Relaxed structures from a DFT study of an adatom of Ge on free-standing monolayer 2H-MoSe2

They can include metastable forms and reference structures, such as a clean host or a free molecule. Learned potentials proposed many of the starting structures, and made any amorphous part.

A slab (GeMo36Se72, charge -1, net moment 3 μB), relaxed in r2SCAN+rVV10:
109
Lattice="19.822 0 0 -9.911 17.1663 0 0 0 19" pbc="T T F"
Se -0.004 1.917 6.65
Se 3.307 1.916 6.649
Se -6.599 13.342 6.648
Se 9.902 13.343 6.648
Se -4.947 16.211 6.649
Se 8.249 16.209 6.65
Se 6.608 1.908 6.659
Se 9.911 1.907 6.658
Se 13.213 1.906 6.659
Se 16.518 1.908 6.659
Se -1.653 4.771 6.658
Se 1.653 4.767 6.663
Se 4.956 4.771 6.659
Se 8.259 4.768 6.658
Se 11.563 4.768 6.658
Se 14.865 4.768 6.658
Se -3.302 7.63 6.661
Se 0 7.629 6.661
Se 3.303 7.629 6.662
Se 6.607 7.629 6.66
Se 9.909 7.629 6.658
Se 13.214 7.628 6.658
Se -4.953 10.487 6.658
Se -1.652 10.49 6.661
Se 1.652 10.49 6.663
Se 4.954 10.49 6.662
Se 8.257 10.487 6.659
Se 11.564 10.489 6.659
Se 3.303 13.349 6.662
Se -3.304 13.352 6.663
Se 0 13.351 6.661
Se 6.607 13.351 6.663
Se -8.26 16.212 6.677
Se -1.649 16.21 6.659
Se 1.652 16.211 6.66
Se 4.953 16.212 6.66
Mo 3.335 0.018 8.303
Mo 9.911 0 8.314
Mo 13.213 0 8.314
Mo 16.517 -0.002 8.313
Mo 19.79 0.02 8.303
Mo -1.651 2.865 8.313
Mo 1.652 2.854 8.313
Mo 4.955 2.864 8.312
Mo 8.26 2.861 8.313
Mo 11.562 2.86 8.313
Mo 14.865 2.861 8.313
Mo -3.304 5.723 8.314
Mo -0.001 5.722 8.316
Mo 3.305 5.722 8.316
Mo 6.608 5.721 8.314
Mo 9.91 5.721 8.313
Mo 13.214 5.721 8.313
Mo -4.955 8.582 8.314
Mo -1.651 8.583 8.316
Mo 1.652 8.582 8.317
Mo 4.955 8.582 8.316
Mo 8.259 8.581 8.314
Mo 11.562 8.581 8.313
Mo -6.602 11.442 8.312
Mo -3.305 11.442 8.316
Mo -0.001 11.444 8.317
Mo 3.303 11.443 8.317
Mo 6.607 11.443 8.316
Mo 9.909 11.443 8.312
Mo -4.962 14.308 8.313
Mo -1.65 14.305 8.316
Mo 1.651 14.304 8.316
Mo 4.954 14.305 8.316
Mo 8.263 14.306 8.313
Mo 11.564 14.266 8.301
Mo -3.302 17.163 8.312
Se -8.261 16.211 9.924
Se -0.004 1.91 9.972
Se 3.308 1.908 9.972
Se 6.609 1.908 9.966
Se 9.91 1.908 9.968
Se 13.214 1.907 9.968
Se 16.518 1.908 9.967
Se -1.654 4.769 9.97
Se 1.653 4.764 9.968
Se 4.957 4.769 9.97
Se 8.26 4.767 9.969
Se 11.563 4.768 9.968
Se 14.864 4.768 9.968
Se -3.304 7.629 9.969
Se -0.001 7.628 9.972
Se 3.304 7.628 9.971
Se 6.609 7.628 9.97
Se 9.91 7.628 9.968
Se 13.213 7.627 9.968
Se -4.956 10.488 9.97
Se -1.653 10.49 9.972
Se 1.652 10.49 9.972
Se 4.955 10.49 9.972
Se 8.26 10.488 9.97
Se 11.564 10.489 9.967
Se -6.608 13.345 9.972
Se 9.911 13.347 9.972
Se -3.307 13.354 9.968
Se -0.001 13.352 9.972
Se 3.303 13.35 9.971
Se 6.61 13.352 9.969
Se -4.953 16.216 9.973
Se -1.651 16.213 9.969
Se 1.652 16.214 9.97
Se 4.954 16.214 9.97
Se 8.255 16.213 9.973
Ge -8.262 16.188 12.352

A slab (GeMo36Se72, charge -1, net moment 1 μB), relaxed in r2SCAN+rVV10:
109
Lattice="19.822 0 0 -9.911 17.1663 0 0 0 19" pbc="T T F"
Se 3.319 1.917 6.827
Se 8.25 16.207 6.848
Se 0.012 1.911 6.888
Se 6.61 1.907 6.864
Se 9.914 1.905 6.866
Se 13.218 1.905 6.868
Se 16.523 1.906 6.867
Se -1.654 4.766 6.872
Se 1.653 4.77 6.87
Se 4.957 4.77 6.865
Se 8.263 4.77 6.864
Se 11.567 4.77 6.868
Se 14.872 4.769 6.873
Se -3.3 7.631 6.877
Se 0 7.624 6.88
Se 3.301 7.632 6.87
Se 6.607 7.633 6.867
Se 9.915 7.632 6.868
Se 13.219 7.632 6.871
Se -4.952 10.492 6.877
Se -1.652 10.49 6.878
Se 1.65 10.49 6.875
Se 4.953 10.492 6.872
Se 8.259 10.494 6.869
Se 11.566 10.495 6.874
Se -6.61 13.35 6.873
Se -0.001 13.349 6.875
Se 3.301 13.349 6.871
Se -3.308 13.353 6.88
Se 6.607 13.353 6.871
Se 9.912 13.355 6.868
Se -8.251 16.22 6.89
Se -4.952 16.212 6.869
Se -1.65 16.208 6.87
Se 1.653 16.209 6.871
Se 4.956 16.21 6.87
Mo 6.613 0.001 8.523
Mo 9.912 -0.001 8.526
Mo 13.214 -0.001 8.526
Mo 3.324 0.065 8.514
Mo 1.716 2.844 8.516
Mo 4.948 2.856 8.516
Mo 8.264 2.864 8.519
Mo 11.565 2.86 8.523
Mo 14.867 2.857 8.526
Mo 18.154 2.868 8.522
Mo -3.3 5.724 8.532
Mo -0.005 5.714 8.535
Mo 3.308 5.725 8.524
Mo 6.612 5.724 8.52
Mo 9.913 5.723 8.522
Mo 13.217 5.724 8.527
Mo -4.955 8.583 8.532
Mo -1.65 8.584 8.535
Mo 1.653 8.585 8.532
Mo 4.955 8.584 8.526
Mo 8.26 8.585 8.524
Mo 11.566 8.583 8.527
Mo -6.603 11.446 8.533
Mo -3.301 11.445 8.535
Mo 0 11.444 8.534
Mo 3.302 11.445 8.53
Mo 6.607 11.444 8.527
Mo 9.908 11.446 8.527
Mo -4.965 14.305 8.534
Mo -1.649 14.305 8.531
Mo 1.652 14.303 8.53
Mo 4.95 14.302 8.527
Mo 8.26 14.311 8.524
Mo 11.56 14.284 8.524
Mo 6.613 17.163 8.523
Mo 9.879 17.151 8.522
Se 0.049 1.881 10.246
Se 3.301 1.905 10.224
Se 6.608 1.911 10.177
Se 9.911 1.909 10.179
Se 13.215 1.906 10.182
Se 16.517 1.905 10.188
Se -1.654 4.764 10.194
Se 1.664 4.756 10.176
Se 4.96 4.766 10.178
Se 8.26 4.768 10.177
Se 11.563 4.769 10.181
Se 14.867 4.766 10.183
Se -3.303 7.629 10.191
Se 0.003 7.624 10.189
Se 3.307 7.627 10.185
Se 6.609 7.628 10.18
Se 9.912 7.629 10.181
Se 13.214 7.628 10.187
Se -4.954 10.49 10.191
Se -1.65 10.491 10.193
Se 1.653 10.491 10.19
Se 4.957 10.491 10.184
Se 8.258 10.491 10.183
Se 11.562 10.491 10.184
Se -6.611 13.351 10.194
Se -3.306 13.357 10.189
Se 0.002 13.352 10.19
Se 3.303 13.351 10.189
Se 6.608 13.354 10.183
Se 9.908 13.351 10.19
Se -4.958 16.229 10.176
Se -1.652 16.216 10.184
Se 1.653 16.213 10.183
Se 4.958 16.212 10.183
Se 8.257 16.211 10.192
Se -8.255 16.267 10.241
Ge 0.888 0.491 12.173

A slab (GeMo36Se72, charge -1, net moment 1 μB), relaxed in HSE06:
109
Lattice="19.6876 0 0 -9.8438 17.05 0 0 0 19" pbc="T T F"
Se 3.297 1.905 6.83
Se 8.188 16.094 6.845
Se 0.011 1.897 6.887
Se 6.566 1.894 6.864
Se 9.847 1.892 6.867
Se 13.127 1.892 6.869
Se 16.409 1.892 6.869
Se -1.643 4.733 6.875
Se 1.642 4.739 6.871
Se 4.923 4.739 6.865
Se 8.206 4.738 6.864
Se 11.489 4.737 6.869
Se 14.771 4.736 6.875
Se -3.279 7.578 6.879
Se -0.001 7.572 6.881
Se 3.278 7.581 6.87
Se 6.562 7.582 6.867
Se 9.847 7.581 6.869
Se 13.129 7.58 6.873
Se -4.92 10.421 6.879
Se -1.642 10.419 6.879
Se 1.637 10.418 6.876
Se 4.918 10.421 6.871
Se 8.202 10.423 6.869
Se 11.487 10.423 6.875
Se -6.567 13.26 6.875
Se -3.286 13.263 6.881
Se -0.003 13.258 6.875
Se 3.277 13.258 6.871
Se 6.559 13.26 6.871
Se 9.844 13.265 6.869
Se -8.195 16.111 6.887
Se -4.918 16.102 6.869
Se -1.639 16.098 6.869
Se 1.64 16.099 6.871
Se 4.919 16.1 6.871
Mo 6.569 0 8.516
Mo 3.305 0.064 8.507
Mo 1.707 2.827 8.509
Mo 4.917 2.838 8.508
Mo 8.207 2.845 8.513
Mo 11.486 2.841 8.517
Mo 14.765 2.838 8.52
Mo 18.028 2.848 8.519
Mo -3.278 5.685 8.527
Mo -0.005 5.676 8.529
Mo 3.285 5.688 8.517
Mo 6.567 5.685 8.513
Mo 9.845 5.684 8.516
Mo 13.126 5.685 8.521
Mo -4.922 8.525 8.527
Mo -1.64 8.526 8.529
Mo 1.641 8.526 8.525
Mo 4.92 8.526 8.519
Mo 8.203 8.527 8.517
Mo 11.486 8.525 8.521
Mo -6.56 11.368 8.527
Mo -3.28 11.367 8.529
Mo -0.001 11.366 8.527
Mo 3.278 11.367 8.523
Mo 6.559 11.365 8.519
Mo 9.84 11.368 8.521
Mo -4.931 14.208 8.528
Mo -1.639 14.208 8.525
Mo 1.639 14.206 8.523
Mo 4.915 14.205 8.52
Mo 8.2 14.211 8.517
Mo 11.481 14.188 8.52
Mo 0 17.048 8.519
Mo 3.278 17.048 8.519
Mo 6.562 17.044 8.517
Mo 9.804 17.028 8.512
Se 0.05 1.864 10.228
Se 3.278 1.892 10.209
Se 6.563 1.898 10.162
Se 9.843 1.895 10.165
Se 13.124 1.892 10.168
Se 16.402 1.89 10.175
Se -1.643 4.731 10.181
Se 1.654 4.724 10.162
Se 4.926 4.734 10.163
Se 8.204 4.736 10.163
Se 11.484 4.736 10.167
Se 14.765 4.733 10.171
Se -3.281 7.577 10.177
Se 0.003 7.573 10.176
Se 3.284 7.576 10.171
Se 6.563 7.576 10.165
Se 9.843 7.577 10.167
Se 13.124 7.577 10.173
Se -4.922 10.419 10.177
Se -1.64 10.42 10.179
Se 1.641 10.419 10.175
Se 4.921 10.419 10.17
Se 8.201 10.42 10.169
Se 11.482 10.42 10.171
Se -6.566 13.261 10.181
Se -3.285 13.266 10.175
Se 0 13.261 10.175
Se 3.279 13.26 10.173
Se 6.561 13.262 10.168
Se 9.839 13.259 10.176
Se -4.925 16.12 10.162
Se -1.641 16.106 10.17
Se 1.64 16.102 10.17
Se 4.921 16.101 10.168
Se 8.198 16.1 10.18
Se -8.202 16.158 10.221
Ge 0.891 0.502 12.17

A slab (GeMo36Se72, charge -2), relaxed in r2SCAN+rVV10:
109
Lattice="19.822 0 0 -9.911 17.1663 0 0 0 19" pbc="T T F"
Se 0.001 1.926 6.667
Se 3.296 1.903 6.707
Se 6.607 1.904 6.709
Se 9.913 1.904 6.71
Se 13.223 1.903 6.708
Se 16.518 1.925 6.669
Se -1.651 4.766 6.718
Se 1.649 4.772 6.711
Se 4.953 4.769 6.709
Se 8.26 4.769 6.712
Se 11.567 4.769 6.71
Se 14.871 4.772 6.711
Se -3.3 7.633 6.719
Se -0.003 7.633 6.719
Se 3.3 7.632 6.719
Se 6.605 7.632 6.71
Se 9.914 7.632 6.71
Se 13.22 7.632 6.719
Se -4.951 10.491 6.719
Se -1.652 10.491 6.725
Se 1.648 10.491 6.719
Se 4.951 10.492 6.711
Se 8.26 10.499 6.708
Se 11.568 10.492 6.711
Se -3.302 13.347 6.719
Se -0.001 13.347 6.719
Se 6.593 13.342 6.669
Se 9.926 13.343 6.669
Se -6.609 13.353 6.718
Se 3.306 13.353 6.718
Se -8.243 16.204 6.667
Se -4.954 16.207 6.711
Se -1.651 16.207 6.718
Se 1.651 16.207 6.711
Se 4.941 16.204 6.67
Se 8.259 16.212 6.708
Mo 0.052 0.029 8.315
Mo 16.47 0.03 8.317
Mo 8.259 14.247 8.317
Mo 6.606 0.001 8.368
Mo 9.913 0.001 8.369
Mo 18.171 2.832 8.353
Mo 1.634 2.856 8.356
Mo 4.956 2.861 8.362
Mo 8.26 2.857 8.366
Mo 11.563 2.861 8.363
Mo 14.885 2.856 8.357
Mo -3.303 5.727 8.371
Mo 0.001 5.727 8.371
Mo 3.304 5.72 8.369
Mo 6.605 5.724 8.366
Mo 9.915 5.724 8.366
Mo 13.215 5.72 8.369
Mo -4.95 8.586 8.377
Mo -1.651 8.582 8.38
Mo 1.647 8.586 8.377
Mo 4.957 8.584 8.369
Mo 8.26 8.583 8.363
Mo 11.562 8.584 8.369
Mo -6.603 11.442 8.371
Mo -3.304 11.445 8.38
Mo 0.001 11.445 8.38
Mo 3.3 11.442 8.371
Mo 6.603 11.462 8.357
Mo 9.916 11.463 8.357
Mo -4.951 14.303 8.371
Mo -1.652 14.3 8.377
Mo 1.648 14.303 8.371
Mo 4.98 14.319 8.354
Mo 11.538 14.32 8.354
Mo -6.62 17.153 8.356
Mo 3.317 17.153 8.357
Se -0.005 1.877 10.027
Se 3.292 1.901 10.013
Se 6.603 1.907 10.023
Se 9.915 1.908 10.023
Se 13.227 1.9 10.014
Se 16.525 1.879 10.029
Se -1.651 4.745 10.016
Se 1.648 4.757 10.023
Se 4.954 4.765 10.023
Se 8.26 4.768 10.023
Se 11.565 4.765 10.024
Se 14.872 4.757 10.024
Se -3.302 7.626 10.036
Se 0 7.626 10.036
Se 3.306 7.628 10.026
Se 6.61 7.633 10.024
Se 9.909 7.633 10.024
Se 13.213 7.628 10.026
Se -4.958 10.493 10.036
Se -1.651 10.491 10.038
Se 1.655 10.493 10.036
Se 4.963 10.5 10.024
Se 8.26 10.504 10.015
Se 11.556 10.5 10.024
Se -6.627 13.364 10.016
Se -3.307 13.353 10.036
Se 0.004 13.353 10.036
Se 3.324 13.363 10.017
Se 6.63 13.371 10.028
Se 9.889 13.372 10.028
Se -8.288 16.222 10.028
Se -4.967 16.214 10.023
Se -1.652 16.215 10.026
Se 1.664 16.214 10.024
Se 4.984 16.222 10.027
Se 8.262 16.213 10.047
Ge 8.291 16.221 12.333

A slab (GeMo36Se72, charge -2, net moment 2 μB), relaxed in r2SCAN+rVV10:
109
Lattice="19.822 0 0 -9.911 17.1663 0 0 0 19" pbc="T T F"
Se 16.518 1.918 6.648
Se 6.603 13.345 6.648
Se 9.921 13.345 6.648
Se -8.25 16.211 6.65
Se 4.949 16.211 6.648
Se 0.003 1.915 6.65
Se 3.305 1.907 6.658
Se 6.609 1.907 6.654
Se 9.913 1.908 6.654
Se 13.216 1.908 6.655
Se -1.65 4.767 6.66
Se 1.654 4.77 6.659
Se 4.957 4.769 6.654
Se 8.261 4.768 6.655
Se 11.565 4.769 6.654
Se 14.868 4.772 6.658
Se -3.302 7.63 6.657
Se 0.001 7.63 6.658
Se 3.304 7.63 6.656
Se 6.609 7.63 6.654
Se 9.913 7.629 6.654
Se 13.218 7.63 6.656
Se -4.953 10.491 6.657
Se -1.651 10.49 6.66
Se 1.652 10.49 6.657
Se 4.955 10.49 6.657
Se 8.261 10.49 6.655
Se 11.567 10.489 6.658
Se -6.607 13.352 6.66
Se -3.302 13.351 6.658
Se 0.001 13.35 6.657
Se 3.307 13.353 6.66
Se -4.952 16.212 6.659
Se -1.65 16.211 6.656
Se 1.652 16.211 6.657
Se 8.26 16.212 6.687
Mo 0.038 0.021 8.308
Mo 6.613 0.002 8.309
Mo 9.91 0.001 8.308
Mo 13.217 0.001 8.307
Mo 16.481 0.024 8.303
Mo -1.649 2.857 8.311
Mo 1.651 2.861 8.31
Mo 4.96 2.863 8.308
Mo 8.26 2.858 8.307
Mo 11.566 2.863 8.307
Mo 14.868 2.861 8.308
Mo -3.299 5.725 8.311
Mo -0.001 5.724 8.311
Mo 3.309 5.724 8.309
Mo 6.606 5.723 8.307
Mo 9.914 5.723 8.307
Mo 13.212 5.724 8.309
Mo -4.952 8.584 8.311
Mo -1.651 8.58 8.312
Mo 1.654 8.584 8.311
Mo 4.957 8.58 8.308
Mo 8.263 8.583 8.307
Mo 11.564 8.579 8.309
Mo -6.602 11.445 8.311
Mo -3.305 11.445 8.312
Mo 0.003 11.445 8.311
Mo 3.301 11.445 8.31
Mo 6.61 11.444 8.308
Mo 9.913 11.444 8.308
Mo -8.26 14.308 8.311
Mo -4.954 14.302 8.311
Mo -1.649 14.305 8.311
Mo 1.651 14.301 8.31
Mo 4.965 14.309 8.31
Mo 8.262 14.259 8.303
Mo -6.607 17.164 8.31
Se 8.258 16.211 9.922
Se 0.006 1.914 9.97
Se 3.308 1.909 9.962
Se 6.61 1.908 9.962
Se 9.913 1.909 9.96
Se 13.214 1.909 9.961
Se 16.515 1.912 9.969
Se -1.651 4.766 9.964
Se 1.656 4.771 9.962
Se 4.958 4.769 9.962
Se 8.261 4.768 9.959
Se 11.563 4.768 9.961
Se 14.866 4.77 9.961
Se -3.302 7.629 9.965
Se 0.002 7.63 9.965
Se 3.306 7.63 9.963
Se 6.61 7.629 9.96
Se 9.912 7.629 9.961
Se 13.216 7.629 9.963
Se -4.954 10.49 9.965
Se -1.651 10.49 9.964
Se 1.653 10.49 9.965
Se 4.957 10.489 9.96
Se 8.261 10.488 9.961
Se 11.565 10.488 9.961
Se 6.608 13.343 9.968
Se 9.915 13.345 9.969
Se -6.608 13.352 9.964
Se -3.301 13.352 9.965
Se 0.002 13.352 9.965
Se 3.309 13.354 9.961
Se -8.25 16.213 9.971
Se -4.951 16.213 9.962
Se -1.65 16.213 9.962
Se 1.652 16.213 9.96
Se 4.95 16.216 9.968
Ge 8.261 16.212 12.352

A slab (GeMo36Se72, charge +2), relaxed in HSE06:
109
Lattice="19.6876 0 0 -9.8438 17.05 0 0 0 19" pbc="T T F"
Se 9.851 1.898 7.039
Se 13.131 1.898 7.04
Se 8.211 4.739 7.043
Se 11.491 4.739 7.04
Se 14.77 4.738 7.043
Se 0.003 7.579 7.049
Se 3.291 7.58 7.049
Se 1.647 10.427 7.049
Se 1.647 16.108 7.043
Se 0.002 1.872 7.093
Se 3.292 1.872 7.093
Se 6.57 1.893 7.061
Se 16.412 1.892 7.061
Se -1.636 4.734 7.051
Se 1.647 4.719 7.063
Se 4.929 4.734 7.051
Se -3.281 7.583 7.051
Se 6.575 7.584 7.051
Se 9.855 7.584 7.062
Se 13.126 7.583 7.061
Se -4.941 10.432 7.093
Se -1.652 10.433 7.063
Se 4.947 10.434 7.065
Se 8.234 10.433 7.095
Se 11.49 10.426 7.102
Se -3.295 13.281 7.093
Se 0.002 13.268 7.051
Se 3.293 13.268 7.051
Se 6.59 13.281 7.095
Se -4.918 16.105 7.101
Se -1.638 16.109 7.061
Se 4.933 16.109 7.062
Se 8.212 16.104 7.102
Se -6.588 13.283 7.195
Se 9.882 13.283 7.196
Se -8.197 16.07 7.195
Mo 6.582 0.011 8.733
Mo 9.855 0.009 8.698
Mo 13.126 0.009 8.699
Mo 16.399 0.011 8.734
Mo 1.647 2.833 8.734
Mo 8.217 2.847 8.698
Mo 11.491 2.845 8.691
Mo 14.765 2.847 8.698
Mo -1.645 2.851 8.718
Mo 4.939 2.851 8.718
Mo -3.278 5.685 8.698
Mo 0.003 5.684 8.703
Mo 3.29 5.684 8.703
Mo 6.572 5.685 8.699
Mo 9.852 5.68 8.699
Mo 13.129 5.68 8.698
Mo -4.916 8.516 8.718
Mo -1.638 8.527 8.703
Mo 1.647 8.528 8.697
Mo 4.932 8.528 8.704
Mo 8.21 8.516 8.719
Mo 11.491 8.513 8.734
Mo -3.285 11.376 8.734
Mo 0.005 11.374 8.703
Mo 3.289 11.374 8.704
Mo 6.58 11.376 8.736
Mo -1.623 14.218 8.718
Mo 1.647 14.215 8.699
Mo 4.918 14.218 8.719
Mo 3.33 0.004 8.782
Mo 19.651 0.004 8.782
Mo 9.872 11.334 8.783
Mo 13.11 11.333 8.782
Mo -4.894 14.248 8.782
Mo 8.189 14.249 8.783
Mo -8.197 14.212 8.89
Se 9.858 1.903 10.349
Se 13.123 1.903 10.349
Se 11.491 4.73 10.348
Se -0.021 1.941 10.392
Se 3.315 1.941 10.392
Se 6.593 1.92 10.368
Se 16.389 1.92 10.368
Se 8.213 4.737 10.35
Se 14.768 4.737 10.35
Se -1.642 4.753 10.358
Se 1.647 4.751 10.361
Se 4.935 4.753 10.358
Se 9.843 7.549 10.368
Se 13.139 7.549 10.368
Se -3.267 7.568 10.358
Se 0.008 7.582 10.351
Se 3.286 7.582 10.351
Se 6.561 7.568 10.359
Se -4.892 10.378 10.392
Se -1.625 10.417 10.361
Se 1.647 10.421 10.351
Se 4.918 10.417 10.363
Se 8.187 10.378 10.393
Se 11.491 10.352 10.434
Se -3.224 13.266 10.392
Se 0.022 13.264 10.358
Se 3.272 13.264 10.359
Se 6.518 13.267 10.393
Se -4.855 16.141 10.432
Se -1.603 16.116 10.368
Se 1.647 16.11 10.35
Se 4.897 16.116 10.369
Se 8.149 16.142 10.434
Se -6.434 13.194 10.471
Se 9.729 13.195 10.472
Se -8.197 16.247 10.471
Ge -8.196 14.212 11.961

A slab (GeMo36Se72, charge +1, net moment 1 μB), relaxed in HSE06:
109
Lattice="19.6876 0 0 -9.8438 17.05 0 0 0 19" pbc="T T F"
Se -0.016 1.886 6.878
Se 3.274 1.879 6.928
Se 6.552 1.888 6.885
Se 9.833 1.885 6.867
Se 13.114 1.883 6.86
Se 16.394 1.883 6.867
Se -1.652 4.726 6.867
Se 1.63 4.718 6.885
Se 4.919 4.711 6.891
Se 8.194 4.724 6.874
Se 11.473 4.726 6.862
Se 14.753 4.726 6.858
Se -3.292 7.567 6.86
Se -0.009 7.565 6.865
Se 3.276 7.554 6.877
Se 6.555 7.562 6.873
Se 9.835 7.565 6.867
Se 13.113 7.567 6.861
Se -4.935 10.408 6.866
Se -1.651 10.408 6.861
Se 1.635 10.404 6.865
Se 4.918 10.404 6.87
Se 8.198 10.407 6.873
Se 11.475 10.408 6.874
Se -6.578 13.248 6.885
Se -0.01 13.25 6.862
Se 3.277 13.248 6.864
Se 9.849 13.25 6.891
Se -3.296 13.25 6.871
Se 6.565 13.252 6.877
Se -8.208 16.091 6.929
Se -4.941 16.096 6.892
Se -1.654 16.095 6.871
Se 1.631 16.091 6.861
Se 4.913 16.09 6.865
Se 8.198 16.095 6.884
Mo 19.658 0.017 8.546
Mo 1.596 2.832 8.547
Mo 8.201 2.831 8.529
Mo 11.476 2.831 8.513
Mo 14.751 2.833 8.512
Mo 18.027 2.836 8.525
Mo -0.015 5.677 8.523
Mo 3.274 5.662 8.536
Mo 6.559 5.674 8.531
Mo 9.838 5.672 8.519
Mo 13.115 5.672 8.511
Mo 16.392 5.674 8.512
Mo -1.652 8.514 8.512
Mo 1.631 8.51 8.518
Mo 4.916 8.511 8.523
Mo 8.197 8.511 8.522
Mo 11.476 8.51 8.519
Mo 14.756 8.511 8.513
Mo 9.835 11.348 8.531
Mo 13.119 11.348 8.529
Mo -3.291 11.351 8.516
Mo -0.009 11.354 8.512
Mo 3.274 11.353 8.516
Mo 6.557 11.353 8.523
Mo -4.932 14.191 8.533
Mo -1.65 14.196 8.517
Mo 1.632 14.196 8.512
Mo 4.915 14.198 8.518
Mo 8.203 14.199 8.536
Mo -3.286 17.041 8.533
Mo -0.007 17.04 8.516
Mo 3.271 17.039 8.512
Mo 6.546 17.04 8.523
Mo 4.94 2.831 8.558
Mo 11.488 14.172 8.558
Mo -6.553 17.028 8.569
Se -0.045 1.903 10.2
Se 3.254 1.917 10.204
Se 6.587 1.881 10.195
Se 9.849 1.881 10.17
Se 13.114 1.884 10.163
Se 16.379 1.889 10.17
Se -1.665 4.736 10.17
Se 1.614 4.743 10.184
Se 4.929 4.743 10.191
Se 8.207 4.729 10.178
Se 11.48 4.724 10.166
Se 14.752 4.727 10.163
Se -3.292 7.567 10.163
Se -0.015 7.574 10.169
Se 3.271 7.569 10.175
Se 6.559 7.572 10.177
Se 9.839 7.563 10.171
Se 13.118 7.562 10.166
Se -4.923 10.396 10.17
Se -1.647 10.406 10.164
Se 1.631 10.408 10.165
Se 4.911 10.408 10.171
Se 8.191 10.4 10.177
Se 11.478 10.394 10.177
Se -6.553 13.221 10.195
Se -3.28 13.239 10.172
Se -0.006 13.247 10.164
Se 3.271 13.249 10.165
Se 6.55 13.248 10.174
Se 9.826 13.226 10.191
Se -8.251 16.09 10.203
Se -4.896 16.071 10.196
Se -1.636 16.087 10.172
Se 1.634 16.089 10.164
Se 4.903 16.092 10.169
Se 8.169 16.096 10.184
Ge 2.623 0.359 12.142

A slab (GeMo36Se72, charge +1, net moment 1 μB), relaxed in HSE06:
109
Lattice="19.6876 0 0 -9.8438 17.05 0 0 0 19" pbc="T T F"
Se 0.009 1.887 6.931
Se 3.287 1.897 6.886
Se 6.567 1.894 6.868
Se 9.848 1.892 6.861
Se 13.129 1.892 6.868
Se 16.407 1.894 6.881
Se -1.635 4.727 6.886
Se 1.654 4.72 6.893
Se 4.929 4.733 6.876
Se 8.208 4.735 6.864
Se 11.488 4.735 6.86
Se 14.77 4.735 6.868
Se -3.274 7.574 6.866
Se 0.011 7.563 6.878
Se 3.29 7.572 6.875
Se 6.57 7.575 6.87
Se 9.848 7.576 6.864
Se 13.13 7.577 6.861
Se -4.916 10.417 6.863
Se -1.631 10.413 6.866
Se 1.653 10.414 6.872
Se 4.933 10.416 6.875
Se 8.21 10.417 6.877
Se 11.488 10.417 6.869
Se -6.561 13.259 6.872
Se -3.275 13.259 6.864
Se 0.012 13.257 6.866
Se 3.3 13.261 6.879
Se 6.584 13.259 6.894
Se 9.845 13.257 6.888
Se -8.206 16.105 6.894
Se -4.919 16.104 6.873
Se -1.635 16.1 6.863
Se 1.648 16.099 6.867
Se 4.934 16.104 6.887
Se 8.214 16.099 6.931
Mo 3.292 0.001 8.534
Mo 6.572 -0.001 8.518
Mo 13.124 0 8.524
Mo 16.394 0.026 8.55
Mo 4.936 2.84 8.531
Mo 8.211 2.841 8.515
Mo 11.486 2.842 8.513
Mo 14.762 2.845 8.527
Mo 18.019 2.842 8.549
Mo -3.28 5.686 8.524
Mo 0.009 5.671 8.538
Mo 3.294 5.683 8.533
Mo 6.572 5.681 8.521
Mo 9.85 5.681 8.513
Mo 13.126 5.683 8.513
Mo -4.917 8.523 8.514
Mo -1.634 8.52 8.52
Mo 1.651 8.52 8.525
Mo 4.932 8.52 8.524
Mo 8.211 8.519 8.521
Mo 11.49 8.52 8.515
Mo -6.556 11.36 8.519
Mo -3.274 11.363 8.514
Mo 0.009 11.363 8.518
Mo 3.292 11.362 8.525
Mo 6.57 11.357 8.534
Mo 9.854 11.357 8.532
Mo -8.196 14.2 8.534
Mo -4.915 14.205 8.519
Mo -1.633 14.206 8.514
Mo 1.649 14.207 8.52
Mo 4.938 14.208 8.539
Mo 0.005 17.048 8.514
Mo 1.676 2.84 8.56
Mo 8.222 14.181 8.561
Mo -9.819 17.036 8.571
Se -0.009 1.927 10.204
Se 3.322 1.89 10.197
Se 6.584 1.891 10.172
Se 9.849 1.893 10.165
Se 13.114 1.898 10.172
Se 16.377 1.913 10.202
Se 4.941 4.738 10.179
Se 8.215 4.733 10.168
Se 11.487 4.736 10.164
Se 14.758 4.746 10.171
Se -1.651 4.752 10.185
Se 1.663 4.753 10.193
Se -3.28 7.583 10.17
Se 0.006 7.578 10.176
Se 3.293 7.581 10.178
Se 6.573 7.572 10.174
Se 9.853 7.57 10.168
Se 13.13 7.575 10.165
Se -4.912 10.415 10.166
Se -1.634 10.417 10.167
Se 1.646 10.417 10.173
Se 4.925 10.409 10.179
Se 8.212 10.403 10.18
Se 11.5 10.405 10.173
Se -6.545 13.248 10.174
Se 6.56 13.235 10.194
Se 9.869 13.23 10.197
Se -3.271 13.256 10.166
Se 0.006 13.258 10.167
Se 3.284 13.257 10.177
Se -8.161 16.079 10.197
Se -4.901 16.096 10.174
Se -1.631 16.099 10.166
Se 1.637 16.101 10.171
Se 4.904 16.106 10.186
Se 8.171 16.097 10.208
Ge 19.065 0.369 12.14
